| crystal | space group | system | functional | result |
|---|---|---|---|---|
| AlB2-type NbB2 | P6/mmm, hexagonal | +2.4% biaxial strain in the (0001) plane, other dimensions held | PET-OMAD-S (machine-learned potential) | lowest optical phonon frequency at Γ (imaginary shown as negative) 382.9 cm^-1 |
| TaMoCN | P3m1 | - | GGA-PBEsol | N(E) within ~0.2 eV of EF 0.263 states/eV per atom; mean Fermi velocity ⟨vF⟩ 3.706 10⁵ m/s |
| ZrWC2 | P-6m2 | -1.2% biaxial strain in the (0001) plane | SevenNet-l3i5 (machine-learned potential) | energy difference ΔE with respect to the unstrained lattice 5.760 meV atom⁻¹; avg. in-plane stress (+ = tension) -6.509 GPa |
| ZnWO4 | P2/c, monoclinic | - | HSE06@PBE | computed lowest direct bandgap 4.674 eV |